Simulation summary

| compound | case | functional | remark | result |
|---|---|---|---|---|
| acid–base equilibrium [Y(C₂H₃O₂)(H₂O)₆]²⁺ ⇌ H⁺ + [Y(C₂H₃O₂)(OH)(H₂O)₅]⁺ in aqueous medium | ligand, in any protonation state: acetate | PBE0-D3(BJ)/SMD//B3LYP-D4 with 12 explicit outer waters | the same calculation in ωB97M-V/SMD missed its lab check; the method's mean absolute error on like measurements is 2.2 log units | pKa at 25 °C 6.6 |
| acid–base equilibrium [Cu(C₃H₄N₂)₂(H₂O)₃]²⁺ ⇌ H⁺ + [Cu(C₃H₄N₂)₂(OH)(H₂O)₂]⁺ in aqueous medium | ligand, in any protonation state: imidazole | r2SCAN-D4/SMD//B3LYP-D4 with 12 explicit outer waters | the same calculation in ωB97M-V/SMD missed its lab check; the method's mean absolute error on like measurements is 2.6 log units | pKa at 25 °C 5.2 |
| acid dissociation equilibrium [Co(C₂H₈N₂)(H₂O)₄]³⁺ ⇌ [Co(C₂H₈N₂)(OH)(H₂O)₃]²⁺ + H⁺ in water | ligand, in any protonation state: ethylenediamine | ωB97M-V/SMD//B3LYP-D4 with no outer waters and a literature proton hydration energy | this method missed its lab check; the method's mean absolute error on like measurements is 4.1 log units | pKa at 25 °C -3.8; standard Gibbs energy of reaction at 25 °C -22.0 kJ/mol |
| acid–base equilibrium [Sc(H₂PO₄)(H₂O)₅]²⁺ ⇌ H⁺ + [Sc(HPO₄)(H₂O)₅]⁺ in aqueous medium | ligand, in any protonation state: phosphate | ωB97M-V/SMD//B3LYP-D4 with 12 explicit outer waters | this method missed its lab check; the method's mean absolute error on like measurements is 1.6 log units | pKa at 25 °C 1.3; standard Gibbs energy of reaction at 25 °C 7.2 kJ/mol |
| dissociation step [Pb(H₂PO₄)(H₂O)₄]⁺ = [Pb(HPO₄)(H₂O)₄] + H⁺ (aqueous) | ligand, in any protonation state: phosphate | r2SCAN-D4/SMD//B3LYP-D4 with no outer waters and a literature proton hydration energy | the same calculation in ωB97M-V/SMD missed its lab check; the method's mean absolute error on like measurements is 4.0 log units | pKa at 25 °C 3.8 |
| reaction [Sn(C₂HO₄)(H₂O)₃]⁺ ⇌ [Sn(C₂O₄)(H₂O)₂] + H₂O + H⁺ in aqueous solution | ligand, in any protonation state: oxalate | r2SCAN-D4/SMD//B3LYP-D4 with 12 explicit outer waters | the same calculation in ωB97M-V/SMD missed its lab check; the method's mean absolute error on like measurements is 2.6 log units | pKa at 25 °C -2.0 |
| reaction [TaO(C₃H₂O₄)(OH)₂(H₂O)]⁻(aq) ⇌ [TaO(C₃H₂O₄)(OH)₃]²⁻(aq) + H⁺(aq) | ligand, in any protonation state: malonate | ωB97M-V/SMD//B3LYP-D4 with no outer waters and a literature proton hydration energy | this method missed its lab check; the method's mean absolute error on like measurements is 4.1 log units | pKa at 25 °C 6.6; standard Gibbs energy of reaction at 25 °C 37.5 kJ/mol |
| acid–base equilibrium [Cu(C₂H₃N₃)₂(H₂O)₃]²⁺ ⇌ H⁺ + [Cu(C₂H₂N₃)(C₂H₃N₃)(H₂O)₃]⁺ in aqueous medium | ligand, in any protonation state: 1,2,4-triazole | ωB97M-V/SMD//B3LYP-D4 with 12 explicit outer waters | this method missed its lab check; the method's mean absolute error on like measurements is 1.6 log units | pKa at 25 °C 4.4; standard Gibbs energy of reaction at 25 °C 24.9 kJ/mol |
| acid dissociation equilibrium [V(NH₃)(H₂O)₅]³⁺ ⇌ [V(NH₃)(OH)(H₂O)₄]²⁺ + H⁺ in water | - | r2SCAN-D4/SMD//B3LYP-D4 with 12 explicit outer waters | the same calculation in ωB97M-V/SMD missed its lab check; the method's mean absolute error on like measurements is 2.6 log units | pKa at 25 °C -2.0 |
| reaction [MoOF(OH)₂(H₂O)₂](aq) ⇌ [MoOF(OH)₃(H₂O)]⁻(aq) + H⁺(aq) | - | ωB97M-V/C-PCM//B3LYP-D4 with no outer waters and a literature proton hydration energy | the same calculation in ωB97M-V/SMD missed its lab check | pKa at 25 °C 2.0 |
| aqueous conversion of Sr(C₆H₄O₂)(H₂O)₆ and H₂O into the Sr(C₆H₄O₂)(OH)(H₂O)₆⁻ anion and H⁺ | ligand, in any protonation state: catecholate | ωB97M-V/C-PCM//B3LYP-D4 with no outer waters and a literature proton hydration energy | the same calculation in ωB97M-V/SMD missed its lab check | pKa at 25 °C 16.4 |
| addition of H₂O to [Ga(C₁₀H₁₂N₂O₈)]⁻ with loss of H⁺ to form [Ga(C₁₀H₁₂N₂O₈)(OH)]²⁻ in aqueous media | ligand, in any protonation state: ethylenediaminetetraacetate | PBE0-D3(BJ)/SMD//B3LYP-D4 with 12 explicit outer waters | the same calculation in ωB97M-V/SMD missed its lab check; the method's mean absolute error on like measurements is 2.2 log units; a structure keeps a stray imaginary mode | pKa at 25 °C 5.1 |
| acid–base equilibrium [Co(H₃SiO₄)(H₂O)₅]²⁺ ⇌ H⁺ + [Co(H₃SiO₄)(OH)(H₂O)₄]⁺ in aqueous medium | ligand, in any protonation state: silicate | r2SCAN-D4/SMD//B3LYP-D4 with 12 explicit outer waters | the same calculation in ωB97M-V/SMD missed its lab check; the method's mean absolute error on like measurements is 2.6 log units | pKa at 25 °C 3.0 |
| aqueous equilibrium [Ba(C2H5O7P2)(H2O)6]⁻ ⇌ [Ba(C2H4O7P2)(H2O)4]²⁻ + 2 H2O + H⁺ | ligand, in any protonation state: 1-hydroxyethane-1,1-diphosphonate | r2SCAN-D4/SMD//B3LYP-D4 with no outer waters and a literature proton hydration energy | the same calculation in ωB97M-V/SMD missed its lab check; the method's mean absolute error on like measurements is 4.0 log units | pKa at 25 °C 13.1 |
| aqueous conversion of B(H₃SiO₄)(OH)₂ and H₂O into the B(H₃SiO₄)(OH)₃⁻ anion and H⁺ | ligand, in any protonation state: silicate | ωB97M-V/C-PCM//B3LYP-D4 with no outer waters and a literature proton hydration energy | the same calculation in ωB97M-V/SMD missed its lab check | pKa at 25 °C 10.6 |
| the aqueous equilibrium [Sc(C2HO4)(H2O)5]²⁺ ⇌ [Sc(C2O4)(H2O)5]⁺ + H⁺ | ligand, in any protonation state: oxalate | DLPNO-CCSD(T)/CBS//B3LYP-D4 plus ωB97M-V/SMD solvation with no outer waters and a literature proton hydration energy | the same calculation in ωB97M-V/SMD missed its lab check; the method's mean absolute error on like measurements is 4.4 log units | pKa at 25 °C -5.0 |
| the aqueous equilibrium [Sr(C2HO4)(H2O)6]⁺ ⇌ [Sr(C2O4)(H2O)6] + H⁺ | ligand, in any protonation state: oxalate | PBE0-D3(BJ)/SMD//B3LYP-D4 with no outer waters and a literature proton hydration energy | the same calculation in ωB97M-V/SMD missed its lab check; the method's mean absolute error on like measurements is 4.1 log units | pKa at 25 °C 6.0 |
| dissociation step [Pt(HSO₄)(H₂O)₃]⁺ = [Pt(SO₄)(H₂O)₃] + H⁺ (aqueous) | ligand, in any protonation state: sulfate | ωB97M-V/SMD//B3LYP-D4 with 12 explicit outer waters | this method missed its lab check; the method's mean absolute error on like measurements is 1.6 log units | pKa at 25 °C -4.8; standard Gibbs energy of reaction at 25 °C -27.4 kJ/mol |
| acid–base equilibrium [Au(C₅H₇O₂)(H₂O)₃]²⁺ ⇌ H⁺ + [Au(C₅H₇O₂)(OH)(H₂O)₂]⁺ in aqueous medium | ligand, in any protonation state: acetylacetonate | PBE0-D3(BJ)/SMD//B3LYP-D4 with 12 explicit outer waters | the same calculation in ωB97M-V/SMD missed its lab check; the method's mean absolute error on like measurements is 2.2 log units | pKa at 25 °C -0.3 |
| [Sc(C₃H₂O₄)(H₂O)₄]⁺ + H₂O ⇌ [Sc(C₃H₂O₄)(OH)(H₂O)₄] + H⁺ (aq) | ligand, in any protonation state: malonate | ωB97M-V/C-PCM//B3LYP-D4 with no outer waters and a literature proton hydration energy | the same calculation in ωB97M-V/SMD missed its lab check | pKa at 25 °C 0.8 |
| aqueous reaction [Ce(C₁₀H₁₂N₂O₈)(H₂O)₂]⁻ → [Ce(C₁₀H₁₂N₂O₈)(OH)]²⁻ + H₂O + H⁺ | ligand, in any protonation state: ethylenediaminetetraacetate | ωB97M-V/C-PCM//B3LYP-D4 with no outer waters and a literature proton hydration energy | the same calculation in ωB97M-V/SMD missed its lab check | pKa at 25 °C 12.5 |
| formation of [Ga(C₁₀H₁₂N₂O₈)]⁻ from aqueous [Ga(C₁₀H₁₃N₂O₈)(H₂O)] with release of H₂O and H⁺ | ligand, in any protonation state: ethylenediaminetetraacetate | r2SCAN-D4/SMD//B3LYP-D4 with 12 explicit outer waters | the same calculation in ωB97M-V/SMD missed its lab check; the method's mean absolute error on like measurements is 2.6 log units; a structure keeps a stray imaginary mode | pKa at 25 °C 2.5 |
| reaction [NbO(C₂H₃O₂)(OH)₂(H₂O)₂](aq) ⇌ [NbO(C₂H₃O₂)(OH)₃(H₂O)]⁻(aq) + H⁺(aq) | ligand, in any protonation state: acetate | ωB97M-V/SMD//B3LYP-D4 with 12 explicit outer waters plus a DLPNO-CCSD(T) correction found without them | the same calculation in ωB97M-V/SMD missed its lab check; the method's mean absolute error on like measurements is 1.9 log units | pKa at 25 °C 5.4 |
| [Ba(C₅H₇O₂)(H₂O)₇]⁺ + H₂O ⇌ [Ba(C₅H₇O₂)(OH)(H₂O)₇] + H⁺ (aq) | ligand, in any protonation state: acetylacetonate | PBE0-D3(BJ)/SMD//B3LYP-D4 with no outer waters and a literature proton hydration energy | the same calculation in ωB97M-V/SMD missed its lab check; the method's mean absolute error on like measurements is 4.1 log units | pKa at 25 °C 16.9 |
| acid–base equilibrium [Ni(C₃H₄N₂)₂(H₂O)₄]²⁺ ⇌ H⁺ + [Ni(C₃H₄N₂)₂(OH)(H₂O)₃]⁺ in aqueous medium | ligand, in any protonation state: pyrazole | ωB97M-V/SMD//B3LYP-D4 with no outer waters and a literature proton hydration energy | this method missed its lab check; the method's mean absolute error on like measurements is 4.1 log units | pKa at 25 °C 8.4; standard Gibbs energy of reaction at 25 °C 47.8 kJ/mol |
| the aqueous equilibrium [Sn(C5H7O2)(H2O)2]⁺ ⇌ [Sn(C5H7O2)(OH)(H2O)] + H⁺ | ligand, in any protonation state: acetylacetonate | PBE0-D3(BJ)/SMD//B3LYP-D4 with 12 explicit outer waters | the same calculation in ωB97M-V/SMD missed its lab check; the method's mean absolute error on like measurements is 2.2 log units | pKa at 25 °C 2.1 |
| aqueous conversion of In(C₁₀H₁₃N₂O₈)(H₂O) and H₂O into the In(C₁₀H₁₂N₂O₈)(H₂O)₂⁻ anion and H⁺ | ligand, in any protonation state: ethylenediaminetetraacetate | ωB97M-V/SMD//B3LYP-D4 with no outer waters and a literature proton hydration energy | this method missed its lab check; the method's mean absolute error on like measurements is 4.1 log units | pKa at 25 °C 0.7; standard Gibbs energy of reaction at 25 °C 4.0 kJ/mol |
| reaction [Pb(C₂H₃O₂)(H₂O)₃]⁺ ⇌ [Pb(C₂H₃O₂)(OH)(H₂O)] + H₂O + H⁺ in aqueous solution | ligand, in any protonation state: acetate | DLPNO-CCSD(T)/CBS//B3LYP-D4 plus ωB97M-V/SMD solvation with no outer waters and a literature proton hydration energy | the same calculation in ωB97M-V/SMD missed its lab check; the method's mean absolute error on like measurements is 4.4 log units | pKa at 25 °C 7.6 |
| dissociation step [Bi(SO₄)(H₂O)₆]⁺ = [Bi(SO₄)(OH)(H₂O)₅] + H⁺ (aqueous) | ligand, in any protonation state: sulfate | ωB97M-V/C-PCM//B3LYP-D4 with no outer waters and a literature proton hydration energy | the same calculation in ωB97M-V/SMD missed its lab check | pKa at 25 °C -5.2 |
| the aqueous equilibrium [Ce(C10H13N2O8)(H2O)2] ⇌ [Ce(C10H12N2O8)(H2O)2]⁻ + H⁺ | ligand, in any protonation state: ethylenediaminetetraacetate | ωB97M-V/SMD//B3LYP-D4 with no outer waters and a literature proton hydration energy | this method missed its lab check; the method's mean absolute error on like measurements is 4.1 log units | pKa at 25 °C 0.3; standard Gibbs energy of reaction at 25 °C 1.5 kJ/mol |
| aqueous conversion of Ca(C₄H₄O₆)(H₂O)₅ and H₂O into the Ca(C₄H₄O₆)(OH)(H₂O)₅⁻ anion and H⁺ | ligand, in any protonation state: L-tartrate | r2SCAN-D4/SMD//B3LYP-D4 with 12 explicit outer waters | the same calculation in ωB97M-V/SMD missed its lab check; the method's mean absolute error on like measurements is 2.6 log units | pKa at 25 °C 10.6 |
| the aqueous equilibrium [Ba(C2H4NO2)(H2O)8]⁺ ⇌ [Ba(C2H4NO2)(OH)(H2O)6] + H2O + H⁺ | ligand, in any protonation state: glycinate | r2SCAN-D4/SMD//B3LYP-D4 with 12 explicit outer waters | the same calculation in ωB97M-V/SMD missed its lab check; the method's mean absolute error on like measurements is 2.6 log units | pKa at 25 °C 12.8 |